| Compound | Space group | Case | Method | Lattice parameter along the a axis [angstrom] | c [angstrom] | Mean dopant-site bond length (CN = 3) [angstrom] | ΔV_atom/V_atom [%] |
|---|---|---|---|---|---|---|---|
| Bi2Si3O9 | P63/m | Li substituting for Bi, 1 in 4 | r2SCAN meta-GGA | 6.731 | 9.820 | 2.028 | -0.657 |